K2NaGaP2 in Ibam / r²SCAN+rVV10 / hole mass along the a-axis: 1.1 mₑ / m<sub>h</sub>* along c: 1.7 mₑ / hole effective mass along the b axis: 14 mₑ
FrKNaSb in #164 / r²SCAN+rVV10 / basal-plane hole effective mass: 2.5 mₑ / m<sub>h</sub>* along c: 4.3 mₑ